r2SCAN+D4 gives monoclinic ZnGa<sub>2</sub>Se<sub>3</sub>S [Cm] an atomic volume of 22.8 Å3/atom.
optPBE-vdW gives cubic Mg<sub>2</sub>LaAg [F-43m] an atomic volume of 24.9 Å3/atom.
HSEsol gives tetragonal Na<sub>2</sub>GeN<sub>2</sub> [I4/mmm] (+1.5% (100) biaxial strain) an atomic volume of 16.4 Å3/atom.
hybrid DFT (HSE06) gives TiFeNiAl [F-43m] (+4.5% biaxial strain in the (001) plane) (remark: doubtful) an electronic density of states near the Fermi level (within about 0.2 eV) of 0.277 states/eV per atom, a spin polarization near the Fermi level of 63.97 % and a highest spin moment of any atom of 1.847 μ_B.
DFT (r2SCAN) gives Cd2SiO4 [I-42m] a static k value of 7.2.
GW (G0W0 from HSE06) predicts that trigonal YTlSnI<sub>6</sub> [P312] (at the lattice parameters of YTlGeI<sub>6</sub>) has a calculated band gap of 3.92 eV.
AM05 predicts that orthorhombic WTaRuNi [Pmmm] has an atomic volume of 14.0 Å3/atom.
hybrid DFT (HSE06) gives monoclinic K<sub>2</sub>PbI<sub>4</sub> [C2/m] (remark: without LO-TO splitting) a highest phonon wavenumber at q = 0 (without LO–TO splitting) of 109 cm^-1.
SCAN gives cubic WSi [P2<sub>1</sub>3] a calculated band gap of 0.00 eV.
rev-vdW-DF2 predicts that Sr2NiZnN [P4/mmm] has an E<sub>f</sub> of -0.46 eV per atom.
DFT (r2SCAN) predicts that monoclinic SrP<sub>2</sub>O<sub>6</sub> [C2/m] has an average P-site bond length (5 nearest neighbors) of 1.706 Å.
RPA@r2SCAN gives cubic PdIn<sub>2</sub> [Fm-3m] an E<sub>f</sub> of -0.45 eV per atom.
WC predicts that orthorhombic MgHg<sub>2</sub>Te<sub>3</sub> [Cmc2<sub>1</sub>] has a shear sound speed (polycrystalline) of 1.341 km/s and a θ<sub>D</sub> from elastic constants of 138.2 K.
r2SCAN+SOC predicts that orthorhombic IrAgCu<sub>2</sub> [Pmm2] has an E<sub>f</sub> of 0.25 eV per atom.
hybrid DFT (HSE06) predicts that MnHfF6 [Fm-3m] has an E<sub>f</sub> of -3.60 eV per atom.
hybrid DFT (HSE06) gives orthorhombic Zr<sub>4</sub>RuCu [Cmmm] a lowest ω<sub>opt</sub>(Γ) (< 0 if imaginary) of 108.3 cm^-1.